First-principles data

compound & space group & system & theory & remark & result \\
\hline
Cs4Mg3Cl10 & Cmce & - & r2SCAN+rVV10 & - & crystal density 3.21 g/cm^3; formation energy ΔE$_{cp}$ relative to the most competing phases 5 meV per atom; cohesive energy per atom 3.62 eV/atom \\
monoclinic Ag$_{13}$Zn$_{2}$ & #12 & - & r2SCAN+rVV10 & - & crystal density 10.27 g/cm^3; formation energy ΔE$_{cp}$ relative to the most competing phases 12 meV per atom; cohesive energy per atom 2.98 eV/atom; DOS at E$_{F}$ 0.25 per eV per atom \\
orthorhombic NbTe$_{5}$ & #63 & - & r2SCAN+D4 & - & ΔH$_{f}$ -0.26 eV/atom \\
triclinic Hf$_{3}$Lu$_{4}$O$_{12}$ & #2 & - & G0W0 from r2SCAN & - & calculated electronic energy gap E$_{g}$ in the G0W0 approximation 6.74 eV \\
V2PtC & P63/mmc & - & r2SCAN & - & modulus of elasticity in shear 127 GPa; modulus of elasticity 327 GPa \\
tetragonal RhTa & #123 & - & PBEsol & - & modulus of elasticity in shear 96 GPa; modulus of elasticity 255 GPa \\
hexagonal Ag$_{3}$Mg$_{13}$ & #187 & (011) surface plane & r2SCAN & - & surface energy γ 0.76 J/m^2 \\
monoclinic Fe$_{3}$O$_{8}$Si$_{2}$ & #14 & - & r2SCANh & - & magnetic moment 0.00 μB per atom \\
monoclinic Cu$_{2}$Ga$_{2}$Se$_{3}$Te & #5 & (210) surface plane & r2SCAN+rVV10 & - & surface energy γ 0.58 J/m^2 \\
rhombohedral CNZr$_{2}$ & #166 & - & r2SCAN & - & volume 12.6 Å3/atom \\
triclinic C$_{8}$Hf$_{15}$N$_{8}$Zr & #1 & (101) surface plane & r2SCAN & - & surface energy γ 2.73 J/m^2 \\
triclinic Ga$_{16}$S$_{31}$Sr$_{8}$ & #1 & (10-2) surface plane & r2SCAN & - & surface energy γ 0.49 J/m^2 \\
hexagonal AlIr$_{3}$Pr$_{2}$ & #194 & - & r2SCAN & - & volume 18.9 Å3/atom \\
monoclinic As$_{2}$Ni$_{5}$O$_{12}$ & #12 & (010) surface plane & RPBE & relaxed again to a volume 10% larger than its try's & E$_{ads}$(Cl) from RPBE -0.28 eV \\
tetragonal Ag$_{2}$BiY$_{5}$ & #140 & - & r2SCAN+rVV10 & - & ΔH$_{f}$ -0.45 eV/atom \\
Ho3Cu2Ga3 & Cmcm & - & r2SCAN & - & modulus of elasticity in shear 50 GPa; modulus of elasticity 125 GPa \\
pyrite-type GeN2 & Pa-3 & V on Ge's site & r2SCAN, against HSE06's band edges & - & depth of the donor charge transition level from the CBM 3.57 eV; energy of the defect's acceptor level (E$_{VBM}$ = 0) 1.01 eV; energy separation between the deepest defect level and the nearest band edge 1.10 eV \\
monazite-type AsLaO$_{4}$ & #14 & - & r2SCAN+rVV10 & - & electron effective mass for density of states calculations 0.54 m₀; m*$_{DOS}$,h 3.55 m₀; closest approach in energy of the next band to the lowest conduction band in the vicinity of the CBM 0.41 eV; minimum directional electron effective mass 0.53 m₀; effective electron mass m$_{n}$* in the direction of largest mass 0.59 m₀; energy separation between the CBM and the opposite-spin conduction band edge 0.00 eV \\
ZnIn2Te4 & I-4 & neutral Zn vacancy, Zn-rich & r2SCAN+rVV10 & - & defect formation energy 2.56 eV \\
orthorhombic LiN$_{2}$Nb & #62 & (010) surface plane & r2SCAN & - & ionization potential (IP) 5.38 eV \\
orthorhombic MoSiU & #62 & (100) surface plane & r2SCAN & - & electron work function 4.37 eV \\
triclinic CuO$_{4}$W & - & (001) surface plane & r2SCAN+U+rVV10 & - & ionization potential (IP) 7.35 eV \\
rhombohedral Al$_{3}$Fe$_{8}$ & #166 & - & r2SCAN & - & magnetic moment 1.77 μB per atom \\
tetragonal MnRh$_{2}$Zr & #123 & - & r2SCAN & - & mean formation energy of a set of vacancies 1.87 eV \\